Calculated properties

Task: estimate the vdW-DF2 result for Ta(110) with adsorbed N₂ and no other surface species or termination layer (not dissociated, surface concentration 0.81E14 cm-2).
Answer: shortest bond from adsorbate N to surface Ta 2.11 Å

Task: estimate the LAK ΔSCF on r2SCAN geometries result for an O atom (neighbours Ga at 1.83 Å (which has 4 O), Ga at 1.84 Å (4 O), Zn at 1.97 Å (3 O); 3.55 Å from the defect) at an O vacancy with one H 2.8 Å away (charge -1; as H on metal; the missing O was bonded to 2 Ga and 1 Zn; the metals nearest to the vacant site are Ga at 1.5 Å, Zn at 1.9 Å, Ga at 2.1 Å, Zn at 3.3 Å and Ga at 3.4 Å) in Ga-Zn-O in the amorphous phase (Ga:Zn at. ratio 1:1) (remark: not checked against measurements; a learned potential made the glass; metals trap two of the electrons; without the cell's charged background, about 0.2 eV higher per unit of positive charge).
Answer: core-level O 1s binding-energy shift (relative to its element's mean in the defect-free film) 0.01 eV

Q: What does transition-state theory on ωB97M-V//r2SCAN+rVV10 give for the reaction O-H* + TiBr4 → O-TiBr3* + HBr (first ligand exchange) on anatase TiO₂(001) ALD starting surface with 4.7 terminal hydroxyls (OH) per nm² (1.28 nm² simulation cell) (remark: r2SCAN+rVV10 missed its lab check on barriers; a lower path may exist; other bonds change too)?
A: The log10 of the rate constant of crossing the barrier in s⁻¹ (from the adsorbed state, 100 °C) is 1.2, the log10 of the rate constant of crossing the barrier in s⁻¹ (from the adsorbed state, 200 °C) is 3.6, the log10 of the rate constant of crossing the barrier in s⁻¹ (from the adsorbed state, 300 °C) is 5.3 and the log10 of the rate constant of crossing the barrier in s⁻¹ (from the adsorbed state, 400 °C) is 6.4.

Task: estimate the HSE06 on r2SCAN geometries result for an O atom (bonded to 2 In and 1 Zn at 1.89 to 2.20 Å) in In-Ga-Zn oxide (amorphous, 2:3:1 metal atomic ratio) (defect-free, melt-quenched sample 3) (remark: such values missed their lab check; a learned potential made the glass).
Answer: quadrupole coupling C_Q of ¹⁷O 7.09 MHz

Q: What does LAK on r2SCAN geometries give for a Ga atom (bonded to 5 O; 3.87 Å from the defect) at an O vacancy (charge +2; the missing O was bonded to 3 Ga and 1 Zn; nearest metals Zn at 2.3 Å, Ga at 2.4 Å, Ga at 2.5 Å, Ga at 2.6 Å and Ga at 3.2 Å) in Ga-Zn-O in the amorphous phase (Ga:Zn at. ratio 5:1) (remark: such values missed their lab check; a learned potential made the glass; includes a lasting rearrangement of the glass)?
A: The quadrupole coupling C_Q of ⁷¹Ga is -27.7 MHz.

Q: What does PBEsol on r2SCAN geometries give for Fe diffusion via vacancies in RuTi (space group Pm3̄m) (Ru-site substitutional–vacancy pair, vacancy also on the Ru site) (remark: not checked against measurements; an upper bound; activation energies built on it missed their lab check)?
A: The migration barrier (in all three dimensions) is 4.21 eV and the top of the highest hop in which the guest moves (above the lowest guest-vacancy pair) is 3.58 eV.

Task: estimate the DFT-HSE06 result for the Pd_C defect in carbon (C) (space group Fd3̄m) (spin state with total moment 0 μB for defect charge +2 and 1 μB for defect charge +1).
Answer: transition level above valence band (+2/+1) 0.95 eV and transition level below conduction band (+2/+1) 4.34 eV

Q: What does rev-vdW-DF2 give for CCCHCHO on the (100) surface of rhodium?
A: The net Bader charge on the adsorbate is -0.83 e, the work function change on adsorption (one adsorbate per 1.16 nm²) is -0.22 eV and the highest harmonic wavenumber of the adsorbate is 3028 cm-1.

Q: What does DFT-r2SCAN give for (111) cleavage of beryllium selenide (BeSe) (space group F4̄3m) (split across an interplanar gap of 2.24 Å, exposing beryllium on one face and selenium on the opposite face)?
A: The traction (at a rigid opening of 0.15 Å) is 10.1 GPa, the traction (at a rigid opening of 0.3 Å) is 15.4 GPa, the traction (at a rigid opening of 0.45 Å) is 17.9 GPa, the traction (at a rigid opening of 0.6 Å) is 18.7 GPa, the traction (at a rigid opening of 0.65 Å) is 18.8 GPa and the traction (at a rigid opening of 0.8 Å) is 18.5 GPa.

Task: estimate the optB88-vdW//rev-vdW-DF2 result for adsorbed MoO₂Br₂ on Si-terminated Mo₃Si(110) carrying 5.9 pre-adsorbed I per nm² (periodic surface cell of 1.35 square nanometres) (remark: the same calculation in rev-vdW-DF2 missed its lab check on clean surfaces; the layer rearranges into a higher form than its reference, and a lower one may exist).
Answer: adsorption energy (negative if bound) -0.65 eV

Task: estimate the result of a collision-limit estimate on ωB97M(2)//PBE0-D3(BJ) for the gas-phase reaction CuCp(NCMe) → CuCp + MeCN (NCMe: acetonitrile) (remark: not checked against measurements).
Answer: log10 of an upper bound on the high-pressure rate constant in s⁻¹ (200 °C) -1.5, log10 of an upper bound on the high-pressure rate constant in s⁻¹ (300 °C) 1.8 and log10 of an upper bound on the high-pressure rate constant in s⁻¹ (400 °C) 4.1

Task: estimate the harmonic transition-state theory on optB88-vdW//rev-vdW-DF2 result for the reaction Ir(CH2CHCHCH2)(Cp)* → Ir(CH2CHCCH2)(Cp)* + H* on Ir(211) precovered with 7.7 O per nm² (1.82 nm² cell) (remark: the same calculation in rev-vdW-DF2 missed its lab check on clean surfaces' barriers; the barrier may be too high, as the path starts above the reactants' lowest state; may be too fast, as any rise to the separated fragments isn't counted).
Answer: log10 of the forward rate constant in s⁻¹ (200 °C) -1.5, log10 of the forward rate constant in s⁻¹ (300 °C) 1.0, log10 of the forward rate constant in s⁻¹ (400 °C) 2.8 and log10 of the reaction probability per collision from the gas (300 °C, if the layer doesn't block it) 0.0

Task: estimate the rev-vdW-DF2 result for the band of the symmetric N-H stretch of weakly hydrogen-bonded NH2 bonded to Si (mixed with the symmetric N-H stretch of weakly hydrogen-bonded NH2 bonded to Hf and Si; one mode per cell) at the reacting site after the step N-H* + HfCl4 → N-HfCl3* + HCl on amorphous Si3N4 with 4.3 NH2 and 4.3 NH per nm² (1.2 nm² cell) (remark: not checked against measurements; one small patch, and a learned potential made the glass; the product may have lower forms).
Answer: infrared intensity (per cell, field normal to the surface) 5.9 km/mol

Task: estimate the r2SCAN+rVV10 result for the etch step (*Si)3SiBr + H2O(g) → (*Si)3Si(OH) + HBr(g) (H2O replacing Br) on Br-covered Si(111) with one adatom bound to each topmost Si (lateral cell size: 1.15 nm²) (remark: this method missed its lab check on barriers; a higher saddle may lie on the way).
Answer: activation barrier (from the adsorbed state) 1.60 eV, transition-state energy (relative to the separated reactants) 1.42 eV and reverse barrier (from the adsorbed products) 1.67 eV

Q: What does optB86b-vdW on r2SCAN geometries give for In diffusion via vacancies in iridium monosilicide (IrSi) (space group Pnma) (Si sublattice, paired with V_Si, lattice parameters b < a < c) (remark: the same calculation in r2SCAN missed its lab check; an upper bound)?
A: The activation energy of diffusion at a fixed vacancy concentration is 1.05 eV.

Task: estimate the rev-vdW-DF2//r2SCAN+rVV10 result for the etch step (*GeH)(*Si)2SiH + H(g) → (*GeH)(*Si)SiH2 + *Si• (H• breaking the Si-Si back bond) on dimerized Si₀.₅Ge₀.₅(100)-(2×1) with all dimer atoms singly capped by hydrogen (at a site with one Si that starts bonded to H at 1.49, Si at 2.35, Si at 2.36 and Ge at 2.46 Å, whose 2.36 Å bond breaks, 1.22 nm² cell) (remark: not checked against measurements; one random arrangement of the alloy).
Answer: reaction energy (from the separated reactants to the product) -1.11 eV

Task: estimate the rev-vdW-DF2//r2SCAN+rVV10 result for the reaction O-Ge(OMe)3* + Te(SiMe3)2 → O-Ge(OMe)2(Te(SiMe3))* + SiMe3(OMe) (ligand swap with a co-reactant; following O-H* + Ge(OMe)4 → O-Ge(OMe)3* + MeOH; the grafted Ge is bonded to one O of the surface) on α-cristobalite SiO₂(101) surface with 4.9 single silanol groups/nm² (computational cell spanning 1.63 nm^2) (remark: not checked against measurements; a higher saddle may lie on the way).
Answer: activation barrier (from the adsorbed state) 0.78 eV, transition-state energy (relative to the separated reactants) 0.02 eV, reverse barrier (from the adsorbed products) 1.63 eV and overall barrier (largest rise from any state to a later one, desorption included) 0.78 eV

Task: estimate the rev-vdW-DF2 result for the reaction Ti(N(CH3)2)2(NH2)(Cp)* → Ti(HN(CH3)2)(N(CH3)2)Cp(NH)* on N/Ti-terminated TiN(100) (remark: this method missed its lab check; further bonds break past the saddle).
Answer: activation barrier from the adsorbed reactant 1.54 eV

Q: What does PBEsol ΔSCF on r2SCAN+rVV10 geometries give for a surface Ti atom (bonded to 8 Si, and to O of the adsorbate; 0.1 Å above the adsorbate-free surface's top heavy atom; one of 2 alike) beside intact adsorbed Ti(OiPr)4 on bare TiSi₂ (001) substrate (C54 phase) (surface coverage 0.64 nm⁻²) (remark: its lab check passed, but had no case like this; the thin slab distorts; the surface is metastable, as it has a lower form)?
A: The core-level Ti 2p3/2 binding-energy shift (relative to the substrate's own line) is 0.83 eV.

Task: estimate the HSE06 ΔSCF result for an O atom (bonded to 2 In at 2.11 to 2.16 Å and 2 Hf at 2.20 to 2.25 Å; 2.4 Å from the defect's centre; 0.2 Å into the amorphous In2O3 from the interface) at an O vacancy (charge 0; 1.3 Å into the amorphous In2O3 from the interface) in a stack of a-HfO₂/a-In₂O₃ stack (remark: atoms' shifts narrowly missed their lab check; one small model of the interface).
Answer: core-level O 1s binding-energy shift (relative to the mean line inside the amorphous In2O3 without the defect) 0.42 eV

Q: What does optB86b-vdW on r2SCAN geometries give for solute K atoms in vanadium nitride (VN) (space group P6̄m2) (chemical-potential range limited by precipitation of the pure elements or by vacancies forming spontaneously, without other compounds as competing phases) (remark: the same calculation in r2SCAN missed its lab check; a structure wasn't relaxed in its final electronic state; this route is in doubt)?
A: The equilibrium activation energy of diffusion by V vacancies, from its most stable site (V-rich) is 6.47 eV and the equilibrium activation energy of diffusion by V vacancies, from its most stable site (N-rich) is 3.73 eV.

Task: estimate the DFT-r2SCAN result for an isolated [0001] nanowire with a diameter of 1.19 nm, made of Ni₂Al₃ (space group P3̄m1) (40-atom Al₂₄Ni₁₆ repeat unit) (remark: not checked against measurements).
Answer: excess energy over the bulk crystal (0 K) 0.574 eV/atom and excess energy per nominal surface area (0 K) 2.03 J/m²

Q: What does r2SCAN+rVV10 give for a single Pd adatom on bare α-Al2O3(0001) (remark: this method missed its lab check on barriers)?
A: The hopping diffusion barrier in the easiest direction is 0.302 eV.

Task: estimate the r2SCAN+rVV10 result for a shorted capacitor of wurtzite Al0.67Sc0.33N (0001) on Mo(110) and under Ru(0001) (8 cation planes thick, ordered alloy with zigzag chains of the rarer cation, bcc Mo and hcp Ru strained to fit the film, abrupt single-domain model, at the top electrode) (remark: this method missed its lab check; includes any change in the interface's bonding).
Answer: change in the electron barrier on polarization switching (pointing away from the electrode minus toward it) -0.03 eV and effective screening length -0.001 Å